Relaxed structures from a DFT study of these cases:
- W on Zn's site with added H near the interface of amorphous Al2O3 on amorphous InGaZn4O7
- W on Zn's site near the interface of amorphous Al2O3 on amorphous InGaZn4O7

They can include metastable forms and reference structures, such as a clean host or a free molecule. Learned potentials proposed many of the starting structures, and made any amorphous part.

A periodic cell (Al52Ga11In11O155WZn43, charge +4), relaxed in r2SCAN:
273
Lattice="11 0 0 0 11 0 0 0 25.5228" pbc="T T T"
O 2.165 0.312 0.068
Al 3.601 1.346 0.09
Zn 3.553 4.385 0.056
Zn 0.529 1.303 0.232
O 5.513 3.902 0.178
O 8.54 7.727 0.211
Al 10.676 4.555 0.377
Zn 2.241 6.966 0.417
Zn 10.502 7.882 0.402
Zn 5.087 8.647 0.433
Ga 6.636 0.5 0.532
O 6.995 9.73 0.628
In 7.528 5.8 0.655
O 3.209 8.834 0.83
Zn 8.608 2.335 1.417
O 2.983 5.577 1.467
O 6.025 7.182 1.47
O 3.923 1.898 1.746
O 10.4 1.569 1.869
O 6.841 1.401 2.137
O 7.738 4.008 2.081
O 0.892 7.591 2.061
In 5.671 3.197 2.246
O 10.832 4.465 2.178
In 7.741 8.444 2.156
Zn 4.449 6.514 2.37
Zn 1.345 5.689 2.591
Zn 2.34 8.892 2.65
O 8.769 6.649 2.661
Zn 10.69 10.906 2.816
O 9.518 9.38 3.016
Ga 3.031 0.955 3.079
O 1.657 10.684 3.081
Zn 0.346 2.77 3.179
O 4.882 4.854 3.31
Zn 10.472 7.667 3.431
In 8.982 4.809 3.616
O 3.806 7.897 3.637
O 6.942 9.573 3.692
Zn 6.316 0.575 3.801
O 4.401 10.973 3.833
O 2.139 2.415 3.892
Zn 5.185 9.07 4.406
O 5.316 2.472 4.515
O 1.937 5.448 4.472
Ga 8.641 10.022 4.646
O 10.227 3.39 4.747
In 3.449 3.861 4.657
Zn 5.756 5.818 4.74
O 0.96 8.379 4.737
O 10.292 0.174 4.827
O 9.973 6.353 5.115
Zn 2.608 7.273 5.053
O 7.568 5.046 5.214
Zn 1.088 10.337 5.153
O 7.635 0.476 5.316
O 6.39 7.417 5.526
Zn 4.354 0.751 5.671
Zn 9.377 1.631 5.782
In 0.394 4.844 5.799
Ga 8.162 6.864 5.842
O 8.889 8.729 5.972
In 6.427 3.358 6.135
O 4.65 4.787 6.07
O 2.502 0.34 6.152
O 5.029 9.828 6.254
In 10.821 7.967 6.468
O 1.849 3.606 6.748
Zn 1.41 1.719 6.761
O 3.249 7.718 6.828
Zn 6.588 10.932 6.877
O 8.15 2.528 7
Zn 5.238 8.064 7.033
O 5.351 1.571 7.226
O 0.89 9.491 7.312
Zn 2.964 9.697 7.307
O 0.612 6.242 7.481
O 10.695 1.504 7.562
O 8.711 6.852 7.685
Zn 4.7 5.217 7.945
O 6.277 4.151 8.195
Zn 9.572 2.895 8.3
Zn 2.375 6.831 8.266
Zn 0.072 10.793 8.424
O 5.641 6.905 8.504
Ga 2.01 3.771 8.606
O 6.983 10.178 8.589
Zn 4.116 1.209 8.729
Zn 6.683 2.325 8.69
Zn 7.335 5.728 8.679
In 8.242 8.608 8.704
O 3.925 10.271 8.937
Zn 10.4 5.776 8.972
O 3.186 5.088 9.15
O 2.516 2.12 9.189
O 8.88 4.595 9.152
O 0.443 4.046 9.477
O 9.581 9.988 9.588
O 8.353 2.063 9.822
O 2.505 7.572 10.013
O 1.205 10.656 10.011
O 5.572 1.456 10.132
Zn 5.737 10.415 10.077
O 7.637 7.34 10.298
Zn 5.652 7.508 10.332
Ga 8.763 0.401 10.487
Ga 8.496 3.755 10.707
O 10.509 6.676 10.712
In 2.93 9.558 10.657
In 1.609 1.424 10.965
Zn 3.615 5.353 11.064
Ga 1.172 7.205 11.202
O 4.931 9.044 11.323
Zn 10.803 9.961 11.285
O 6.803 3.78 11.368
Zn 0.594 4.366 11.382
O 10.252 0.933 11.483
O 7.263 10.979 11.512
Ga 6.55 1.894 11.639
Zn 8.932 7.357 11.697
O 5.109 6.299 11.823
O 3.139 0.281 11.94
O 9.75 4.003 11.977
O 1.199 8.818 12.047
O 4.117 3.597 12.14
O 1.879 5.713 12.144
O 1.07 2.763 12.394
Zn 6.602 5.311 12.549
O 9.409 9.041 12.594
Ga 10.065 2.218 12.939
O 8.127 2.077 12.979
Zn 4.807 7.888 12.976
Zn 7.667 9.773 12.994
O 5.506 1.591 13.336
Al 3.977 0.455 13.412
O 8.12 6.33 13.399
Zn 9.709 5.228 13.58
Zn 0.008 8.671 13.638
W 4.3 3.361 13.867
O 3.07 7.546 13.872
Al 1.962 6.154 13.952
O 0.131 6.71 14.023
O 6.459 8.463 14.066
O 10.896 1.038 14.165
O 5.863 4.377 14.164
O 3.229 1.811 14.273
Zn 1.334 2.361 14.322
O 2.918 4.481 14.297
Ga 7.133 1.66 14.393
O 10.364 3.64 14.419
O 4.206 10.004 14.415
O 7.206 10.771 14.716
O 1.225 9.602 14.844
Al 7.649 7.322 14.881
Al 2.843 8.885 14.999
Al 5.777 9.779 15.34
Al 0.236 10.957 15.468
O 1.623 5.995 15.767
O 9.186 7.76 15.755
O 4.876 3.066 15.896
Al 10.985 6.792 15.892
O 7.838 1.792 16.044
Al 5.905 4.84 16.046
Al 10.677 3.803 16.116
O 4.267 5.616 16.121
O 6.728 6.459 16.075
O 9.672 10.344 16.089
O 1.46 3.293 16.164
Al 2.714 4.639 16.216
Al 8.107 0.071 16.282
O 5.354 0.136 16.617
O 10.084 5.43 16.56
O 3.204 8.351 16.624
O 6.522 8.944 16.716
O 0.983 0.681 16.777
O 7.414 4.225 16.93
Al 4.913 1.785 17.148
O 0.354 8.136 17.065
Al 9.749 8.87 17.068
O 9.854 2.921 17.313
Al 1.65 2.041 17.504
Al 7.973 2.627 17.65
Al 8.623 5.336 17.602
Al 3.639 6.493 17.575
Al 6.466 7.459 17.791
O 3.32 1.579 17.905
Al 1.918 8.618 17.88
O 2.954 4.745 17.953
O 7.685 10.933 17.958
Al 6.042 10.232 18.102
O 6.174 2.424 18.247
O 5.161 6.421 18.456
O 7.873 6.648 18.488
O 2.503 7.207 18.698
O 9.493 9.393 18.727
O 2.161 10.098 18.778
O 1.108 2.921 18.914
O 8.798 1.886 19.139
O 9.15 4.541 19.142
O 5.829 8.755 19.055
Al 10.228 3.045 19.162
Al 3.312 0.376 19.258
Al 8.933 0.119 19.364
O 5.075 0.161 19.379
Al 2.503 4.181 19.563
Al 5.75 3.108 19.801
O 3.946 3.107 20.113
O 6.502 4.695 20.115
O 1.123 5.285 20.105
O 0.743 8.399 20.12
Al 10.01 8.477 20.125
Al 8.197 5.598 20.228
Al 5.227 5.916 20.165
O 10.659 0.247 20.289
Al 2.021 6.956 20.392
Al 1.173 10.143 20.437
O 9.314 6.979 20.511
O 3.576 5.578 20.65
Al 4.992 8.639 20.628
O 7.726 10.764 20.638
O 2.435 0.417 20.794
Al 6.093 0.352 20.979
O 10.559 3.011 20.972
O 3.269 8.343 21.024
O 5.895 2.081 21.209
O 5.857 7.174 21.225
Al 0.572 4.357 21.476
Al 10.737 1.41 21.723
O 9.537 9.175 21.694
O 5.266 9.97 21.709
Al 4.212 2.635 21.888
O 2.206 3.738 22.054
O 8.38 5.534 22.081
O 1.82 6.621 22.18
Al 9.018 7.282 22.252
Al 8.389 10.447 22.296
O 0.95 10.052 22.363
Al 2.345 0.301 22.601
O 9.219 1.107 22.555
Al 3.285 5.336 22.553
O 3.951 1.131 22.785
O 4.709 4.096 22.822
Al 2.951 8.073 22.805
O 6.81 0.315 23.029
O 1.066 1.598 22.97
O 10.789 4.781 23.012
O 7.62 7.954 23.036
Al 5.962 7.233 23.131
O 4.2 6.835 23.183
O 10.431 7.479 23.329
O 7.545 3.368 23.421
Al 8.957 4.551 23.389
Al 10.617 9.305 23.405
Al 5.043 10.553 23.444
O 3.236 9.845 23.541
Al 7.885 1.651 23.579
Al 0.817 6.336 23.707
Al 1.639 3.241 23.81
Al 6.034 4.213 24.006
O 8.959 9.935 23.95
O 2.271 5.069 24.112
O 5.744 8.864 24.146
O 6.527 5.878 24.222
O 1.925 7.853 24.276
Al 7.688 8.883 24.604
O 3.036 2.723 24.766
O 5.029 0.408 25.133
O 0.291 9.545 25.114
Al 2.115 9.569 25.07
O 0.399 3.136 25.151
O 9.062 4.702 25.171
O 8.009 1.469 25.306
O 0.334 6.117 25.463

A periodic cell (Al52Ga11In11O155WZn43, charge +4), relaxed in r2SCAN:
273
Lattice="11 0 0 0 11 0 0 0 25.5228" pbc="T T T"
Al 3.619 1.381 0.054
Zn 3.578 4.415 0.051
Zn 0.549 1.348 0.19
O 5.532 3.929 0.168
O 8.557 7.769 0.189
Zn 2.261 6.97 0.348
Al 10.675 4.6 0.359
Zn 10.515 7.919 0.415
Zn 5.097 8.67 0.373
Ga 6.639 0.508 0.51
In 7.55 5.831 0.645
O 6.983 9.735 0.596
O 3.214 8.857 0.773
Zn 8.621 2.319 1.393
O 2.994 5.617 1.442
O 6.024 7.214 1.43
O 3.926 1.904 1.724
O 10.423 1.568 1.84
O 7.773 3.999 2.047
O 6.87 1.378 2.118
O 0.883 7.605 2.077
In 7.741 8.461 2.139
In 5.72 3.204 2.244
O 10.848 4.478 2.164
Zn 4.469 6.537 2.356
Zn 1.366 5.705 2.57
O 8.733 6.627 2.616
Zn 2.362 8.891 2.586
Zn 10.653 10.903 2.785
O 9.524 9.355 3.032
O 1.657 10.684 3.014
Ga 3.047 0.954 3.051
Zn 0.354 2.773 3.16
O 4.887 4.881 3.286
Zn 10.464 7.639 3.453
In 8.98 4.795 3.607
O 3.797 7.917 3.608
O 6.959 9.586 3.695
Zn 6.326 0.627 3.836
O 4.4 10.982 3.835
O 2.147 2.38 3.931
O 5.463 2.519 4.391
O 1.968 5.418 4.447
Zn 5.23 9.012 4.388
In 3.503 3.836 4.62
O 10.236 3.352 4.739
Ga 8.647 9.982 4.682
O 10.301 0.145 4.832
Zn 5.794 5.734 4.759
O 0.949 8.359 4.797
Zn 2.618 7.257 5.026
Zn 1.097 10.301 5.005
O 9.968 6.327 5.079
O 7.594 4.957 5.243
O 7.67 0.459 5.355
O 6.411 7.353 5.515
Zn 4.281 0.543 5.698
In 0.413 4.81 5.76
Zn 9.39 1.595 5.863
Ga 8.165 6.778 5.886
O 8.887 8.67 6.015
O 4.685 4.691 6.085
O 2.404 0.199 6.155
In 6.446 3.253 6.182
O 5.052 9.737 6.225
In 10.818 7.926 6.524
Zn 1.405 1.714 6.595
O 1.85 3.567 6.761
O 3.258 7.655 6.808
Zn 6.6 10.857 6.884
Zn 5.253 8 7.046
O 5.335 1.5 7.055
O 8.189 2.458 7.164
Zn 2.876 9.584 7.34
O 0.599 6.133 7.446
O 10.749 1.49 7.541
O 0.894 9.264 7.617
O 8.696 6.697 7.722
Zn 4.729 5.162 7.958
Zn 2.336 6.787 8.234
O 6.272 4.045 8.254
Zn 0.029 10.773 8.374
Zn 9.704 2.816 8.518
O 5.661 6.833 8.503
Zn 4.197 1.2 8.586
Ga 2.015 3.784 8.609
O 6.892 10.009 8.563
Zn 6.992 2.315 8.783
In 8.199 8.466 8.759
Zn 7.36 5.553 8.881
Zn 10.293 5.658 8.901
O 3.879 10.301 8.884
O 3.193 5.096 9.161
O 2.757 2.252 9.274
O 8.88 4.397 9.433
O 0.461 3.991 9.541
O 9.511 9.945 9.514
O 5.646 1.471 9.993
O 2.563 7.551 9.966
O 1.126 10.798 10.039
O 8.632 1.92 10.063
Zn 5.689 10.327 10.107
O 10.562 7.003 10.293
O 7.599 7.152 10.329
Zn 5.603 7.41 10.336
Ga 8.54 0.166 10.611
In 2.864 9.548 10.566
In 1.806 1.509 10.921
Zn 10.814 9.673 10.99
Ga 8.525 3.554 11.136
Zn 3.589 5.314 11.109
Ga 1.186 7.145 11.073
O 4.788 8.925 11.245
O 6.74 3.905 11.333
Ga 5.522 2.533 11.431
Zn 0.287 4.408 11.464
O 7.114 10.486 11.462
Zn 9.056 6.961 11.571
O 3.259 0.273 11.767
O 5.082 6.259 11.918
O 9.469 4.963 12.028
O 1.127 8.724 12.005
O 9.768 10.943 12.04
O 0.47 2.534 12.106
O 1.768 5.679 12.108
O 4.194 3.63 12.199
Zn 6.571 5.316 12.656
O 8.459 2.345 12.848
Ga 10.077 1.49 12.923
Zn 4.815 7.939 12.948
Zn 7.777 9.538 12.963
O 9.168 8.195 13.08
O 5.413 1.601 13.177
Al 3.926 0.505 13.331
Zn 10.978 8.562 13.636
O 2.956 1.905 13.818
Al 2.054 6.123 13.922
O 3.119 7.546 13.887
Zn 9.485 5.34 13.967
Ga 7.179 1.905 14.123
Zn 1.182 2.74 14.111
W 4.301 3.302 14.136
O 6.353 8.498 14.108
O 6.266 3.674 14.198
O 2.647 4.369 14.224
O 7.594 5.905 14.247
O 10.972 1.185 14.443
O 0.375 6.711 14.357
O 4.172 10.108 14.398
O 10.657 3.974 14.511
O 7.197 10.913 14.566
O 1.248 9.636 14.748
Al 2.864 8.94 14.958
Al 7.375 7.505 15.25
Al 5.812 9.89 15.267
O 4.581 4.727 15.486
Al 0.28 10.894 15.548
O 4.518 2.277 15.634
Al 6.481 4.964 15.592
O 7.906 1.905 15.863
O 9.629 10.204 15.91
O 2.172 6.119 16.031
Al 8.159 0.179 16.096
Al 0.467 6.74 16.146
Al 10.827 3.843 16.217
Al 2.838 4.465 16.207
O 6.212 6.588 16.233
O 1.549 3.217 16.266
O 8.911 7.423 16.262
O 3.189 8.452 16.632
O 6.73 8.958 16.593
O 5.382 0.015 16.661
O 7.789 4.435 16.697
O 10.515 5.473 16.857
O 0.905 0.487 16.999
O 0.367 8.283 17.02
Al 9.662 8.835 17.062
Al 4.916 1.616 17.225
O 9.962 2.867 17.295
Al 8.081 2.763 17.482
Al 8.817 5.669 17.548
Al 3.39 6.611 17.535
Al 1.601 1.937 17.564
O 7.789 0.069 17.818
Al 6.325 7.495 17.823
O 3.3 1.549 17.94
O 3.185 4.767 17.894
Al 1.898 8.797 17.88
O 6.177 2.623 18.02
Al 6.206 10.291 18.079
O 4.898 6.636 18.468
O 7.698 6.641 18.548
O 2.25 7.26 18.637
O 9.496 9.475 18.693
O 1.147 2.973 18.917
O 2.276 10.133 18.893
O 5.86 8.859 19.008
O 8.749 2.027 19.106
Al 10.221 3.151 19.148
O 9.185 4.667 19.064
O 5.191 0.33 19.29
Al 8.975 0.25 19.286
Al 3.388 0.44 19.342
Al 2.54 4.215 19.511
Al 5.767 3.158 19.674
O 6.444 4.755 20.029
O 3.962 3.116 20.068
O 1.128 5.317 20.051
Al 8.146 5.666 20.143
Al 5.165 5.967 20.1
Al 9.989 8.579 20.109
O 0.717 8.497 20.164
O 10.679 0.339 20.257
Al 1.954 7.011 20.369
O 9.287 7.067 20.445
Al 1.186 10.222 20.473
O 3.543 5.589 20.616
Al 4.993 8.677 20.577
O 7.774 10.834 20.561
O 2.45 0.506 20.835
Al 6.162 0.436 20.953
O 10.55 3.081 20.953
O 3.273 8.356 20.972
O 5.951 2.168 21.125
O 5.845 7.214 21.166
Al 0.586 4.414 21.445
O 5.253 10.056 21.606
Al 10.751 1.486 21.706
O 9.538 9.243 21.683
Al 4.286 2.682 21.84
O 2.2 3.8 22.043
O 8.381 5.572 22.009
O 1.806 6.658 22.148
Al 9.021 7.316 22.197
Al 8.413 10.52 22.248
O 0.935 10.147 22.379
O 9.232 1.168 22.532
Al 3.279 5.364 22.522
Al 2.355 0.385 22.628
O 3.993 1.194 22.765
O 4.72 4.137 22.799
Al 2.959 8.104 22.76
O 6.815 0.381 22.93
O 1.068 1.675 22.968
O 10.789 4.844 22.98
O 7.628 7.971 23.003
O 4.203 6.867 23.138
Al 5.968 7.26 23.083
Al 8.954 4.61 23.341
O 10.425 7.526 23.288
O 7.548 3.418 23.395
Al 10.603 9.353 23.394
Al 5.047 10.599 23.38
Al 7.889 1.704 23.547
O 3.249 9.883 23.484
Al 0.801 6.382 23.675
Al 1.652 3.306 23.796
O 8.94 9.991 23.921
Al 6.039 4.255 23.993
O 2.282 5.127 24.101
O 5.747 8.915 24.074
O 6.528 5.921 24.199
O 1.925 7.898 24.228
Al 7.697 8.904 24.568
O 3.044 2.769 24.754
Al 2.115 9.597 25.02
O 5.045 0.441 25.087
O 0.409 3.188 25.137
O 9.07 4.755 25.128
O 0.289 9.573 25.104
O 7.999 1.487 25.268
O 0.34 6.164 25.442
O 2.179 0.349 25.5

A periodic cell (Al52Ga11In11O155WZn43, charge +4), relaxed in r2SCAN:
273
Lattice="11 0 0 0 11 0 0 0 25.5228" pbc="T T T"
O 2.176 0.323 0.038
Al 3.611 1.357 0.078
Zn 3.561 4.385 0.058
Zn 0.543 1.317 0.201
O 5.521 3.904 0.177
O 8.554 7.736 0.191
Al 10.688 4.563 0.373
Zn 2.245 6.968 0.404
Zn 10.512 7.896 0.41
Zn 5.096 8.647 0.406
Ga 6.639 0.497 0.528
O 6.997 9.727 0.601
In 7.55 5.806 0.663
O 3.219 8.841 0.81
Zn 8.608 2.327 1.406
O 6.023 7.188 1.445
O 2.982 5.583 1.455
O 3.909 1.911 1.74
O 10.409 1.57 1.835
O 6.851 1.378 2.133
O 7.757 3.997 2.076
O 0.888 7.594 2.075
In 7.737 8.442 2.132
O 10.847 4.461 2.174
In 5.702 3.2 2.254
Zn 4.454 6.521 2.358
Zn 1.351 5.693 2.592
O 8.74 6.626 2.625
Zn 2.365 8.879 2.625
Zn 10.666 10.892 2.742
O 9.526 9.36 2.968
O 1.65 10.673 3.02
Ga 3.031 0.95 3.063
Zn 0.326 2.76 3.171
O 4.881 4.874 3.297
Zn 10.458 7.646 3.448
In 8.962 4.806 3.635
O 3.799 7.893 3.631
O 6.939 9.585 3.658
Zn 6.281 0.609 3.837
O 2.116 2.368 3.941
O 4.37 10.982 3.86
O 5.411 2.507 4.41
Zn 5.24 8.985 4.422
O 1.954 5.429 4.464
In 3.465 3.836 4.608
Ga 8.635 10.011 4.601
O 10.209 3.353 4.743
O 10.288 0.163 4.78
Zn 5.734 5.794 4.772
O 0.952 8.358 4.785
Zn 1.075 10.3 5.003
O 9.967 6.311 5.079
Zn 2.624 7.266 5.069
O 7.554 5.036 5.245
O 7.643 0.442 5.34
O 6.34 7.4 5.561
Zn 4.262 0.54 5.738
Zn 9.355 1.593 5.807
In 0.396 4.813 5.77
Ga 8.121 6.87 5.859
O 8.894 8.671 5.854
In 6.403 3.303 6.131
O 4.632 4.72 6.062
O 2.377 0.188 6.179
O 5.042 9.765 6.218
In 10.772 7.921 6.487
Zn 1.34 1.696 6.561
O 1.818 3.541 6.74
O 3.245 7.692 6.854
Zn 6.602 10.824 6.882
O 5.329 1.489 7.141
O 8.138 2.487 7.057
Zn 5.258 8.103 7.165
O 0.576 6.158 7.449
Zn 2.787 9.592 7.401
O 10.69 1.478 7.515
O 0.808 9.258 7.604
O 8.684 6.866 7.701
Zn 4.654 5.159 7.934
O 6.214 4.062 8.204
Zn 2.289 6.81 8.243
Zn 9.624 2.876 8.369
Zn 0.011 10.784 8.408
O 6.782 9.811 8.506
Zn 4.085 1.156 8.63
Zn 6.831 2.266 8.633
Ga 1.956 3.701 8.596
O 5.599 6.811 8.551
Zn 7.287 5.658 8.679
Zn 10.308 5.745 8.921
In 8.319 8.542 8.924
O 3.886 10.24 8.908
O 3.094 5.073 9.085
O 8.818 4.556 9.176
O 2.604 2.155 9.3
O 0.372 3.956 9.47
O 9.478 10.137 9.595
O 8.447 2.1 9.902
O 5.588 1.436 9.998
O 2.59 7.496 10.047
O 1.19 10.652 9.994
Zn 5.814 10.378 10.121
O 10.497 7.072 10.348
Zn 5.65 7.5 10.348
O 7.603 7.242 10.418
Ga 8.695 0.48 10.713
In 2.927 9.575 10.652
Ga 8.478 3.753 10.825
Zn 3.475 5.699 10.904
In 1.569 1.405 10.963
Ga 1.111 7.262 11.122
Zn 10.742 9.84 11.174
O 4.89 9.031 11.329
Ga 5.676 2.48 11.435
O 6.742 3.954 11.361
Zn 0.489 4.388 11.366
O 7.243 10.753 11.511
O 10.292 0.797 11.611
Zn 9.022 7.087 11.714
O 9.633 4.744 11.831
O 3.182 0.349 11.918
O 5.007 6.304 11.853
O 1.233 8.841 12.026
O 1.752 5.758 12.108
O 4.188 3.433 12.154
O 0.918 2.77 12.365
Zn 6.564 5.453 12.595
O 9.439 8.874 12.562
O 8.362 2.272 12.891
Zn 7.663 9.552 12.913
Zn 4.755 7.911 12.979
Ga 10.177 2.04 13.053
O 5.54 1.633 13.288
Al 4.017 0.46 13.403
O 8.05 6.325 13.538
Zn 0.04 8.725 13.624
Zn 9.635 5.221 13.715
Al 1.885 6.185 13.926
O 3.039 7.535 13.884
W 4.291 3.383 13.977
O 0.097 6.758 14.049
Ga 7.268 1.596 14.122
O 6.413 8.435 14.087
O 5.826 4.427 14.192
O 2.866 4.476 14.232
O 0.068 1.027 14.285
O 3.25 1.795 14.297
Zn 1.399 2.449 14.303
O 10.435 3.637 14.387
O 4.215 10.002 14.404
O 7.245 10.748 14.618
O 1.257 9.591 14.888
Al 7.611 7.353 14.958
Al 2.866 8.869 15.016
Al 5.811 9.79 15.307
Al 0.296 10.924 15.577
O 1.589 5.981 15.755
O 9.159 7.743 15.818
O 7.822 1.81 15.887
O 4.846 3.032 15.864
Al 10.956 6.812 15.9
Al 10.681 3.789 16.101
Al 5.913 4.875 16.064
O 4.24 5.573 16.123
O 6.665 6.497 16.133
O 9.676 10.335 16.053
Al 8.115 0.1 16.191
O 1.469 3.272 16.184
Al 2.663 4.658 16.256
O 10.074 5.413 16.533
O 5.367 0.12 16.585
O 3.22 8.317 16.638
O 6.605 8.976 16.694
O 7.421 4.232 16.903
O 0.921 0.636 16.953
Al 4.912 1.75 17.129
O 0.342 8.152 17.077
Al 9.728 8.888 17.077
O 9.839 2.905 17.281
Al 1.641 2.034 17.548
Al 7.969 2.587 17.557
Al 8.63 5.332 17.603
Al 3.642 6.507 17.577
Al 6.475 7.48 17.799
O 7.714 0.023 17.889
O 3.324 1.571 17.891
Al 1.914 8.612 17.894
O 2.944 4.757 17.975
Al 6.093 10.259 18.077
O 6.169 2.437 18.187
O 5.159 6.443 18.459
O 7.873 6.644 18.49
O 2.495 7.199 18.7
O 9.467 9.423 18.724
O 2.217 10.08 18.787
O 1.098 2.95 18.926
O 5.852 8.782 19.029
O 8.775 1.927 19.126
O 9.187 4.574 19.135
Al 10.212 3.061 19.159
O 5.113 0.189 19.347
Al 8.947 0.162 19.337
Al 3.344 0.373 19.254
Al 2.509 4.199 19.596
Al 5.772 3.11 19.761
O 3.966 3.111 20.099
O 6.514 4.699 20.087
O 1.117 5.312 20.107
O 0.743 8.425 20.094
Al 10.009 8.506 20.116
Al 8.208 5.618 20.213
Al 5.233 5.913 20.16
O 10.671 0.275 20.266
Al 2.014 6.97 20.392
Al 1.185 10.164 20.424
O 9.319 7.005 20.5
O 3.582 5.576 20.646
Al 5.004 8.643 20.606
O 7.744 10.777 20.606
O 2.449 0.437 20.778
Al 6.118 0.363 20.969
O 10.546 3.028 20.971
O 3.282 8.345 21.01
O 5.929 2.095 21.178
O 5.869 7.181 21.204
Al 0.557 4.377 21.468
Al 10.747 1.427 21.712
O 9.552 9.197 21.685
O 5.273 9.982 21.678
Al 4.261 2.639 21.868
O 2.196 3.764 22.029
O 8.389 5.545 22.064
O 1.828 6.641 22.175
Al 9.031 7.292 22.241
O 0.957 10.075 22.346
Al 8.403 10.464 22.276
O 9.229 1.119 22.542
Al 3.29 5.341 22.545
Al 2.36 0.318 22.586
O 3.975 1.138 22.758
O 4.721 4.101 22.812
Al 2.966 8.079 22.794
O 6.818 0.328 22.992
O 1.081 1.614 22.954
O 10.787 4.806 23.006
O 7.631 7.962 23.019
Al 5.975 7.237 23.118
O 4.213 6.837 23.168
O 10.443 7.496 23.315
O 7.55 3.378 23.412
Al 8.957 4.566 23.383
Al 10.625 9.321 23.395
Al 5.052 10.56 23.423
O 3.245 9.855 23.518
Al 7.891 1.661 23.566
Al 0.821 6.349 23.7
Al 1.655 3.257 23.793
O 8.965 9.95 23.935
Al 6.041 4.222 24.008
O 2.28 5.078 24.101
O 5.748 8.874 24.116
O 6.543 5.885 24.214
O 1.937 7.864 24.266
Al 7.701 8.889 24.587
O 3.053 2.731 24.743
O 5.037 0.418 25.115
O 0.415 3.152 25.133
O 0.301 9.556 25.104
Al 2.125 9.578 25.052
O 9.072 4.707 25.164
O 8.007 1.468 25.29
O 0.341 6.13 25.457
